Computed values

When Fm-3m LiF(100) on Fm-3m KBr(100) is calculated with r2SCAN+rVV10, the work of separation is 0.219 J/m², the shortest distance across is 2.76 Å and the interface dipole is 0.0354 eV.
When BeZr₃B₅ in Cmcm is calculated with r²SCAN, the formation energy is -0.9 eV per atom.
When a film of Fm-3m TiN(100) on I-4 Ni₃P(110) is calculated with r2SCAN+rVV10, the work of separation is 2.48 J/m², the shortest distance across is 1.96 Å and the contact potential is -2.04 eV.
When CaGe2 on Ge(111) is calculated with r²SCAN, the interface energy is 0.136 J/m².
We ran r2SCAN+rVV10 on a film of P-3m1 Ti₂O(10-10) on P4₂/mnm SnO₂(101) and found that its shortest distance across is 1.96 Å and its interface dipole is -1.59 eV.
When Fm-3m BaO(100) on I4/mmm Sr3Ti2O7(001) is calculated with r2SCAN+rVV10, the work of separation is 1.38 J/m², the shortest distance across is 2.58 Å and the interface dipole is -0.372 eV.
We ran r²SCAN on the (01-1) surface of NbW9 in P-1 and found that its surface energy is 3.8 J/m².
We ran r²SCAN on BeNi₃Ta₂ in P6₃/mmc and found that its shear modulus is 117 GPa and its Young's modulus is 298 GPa.